Simulation summary

CuScY (space group P4/nmm), (101) facet, 11.1 Å film by PBEsol → surface energy 1.35 J/m²
YTe2 (space group P4/nmm) by r2SCAN+SOC → density of states within about 0.2 eV of the Fermi level 0.166 states/eV per atom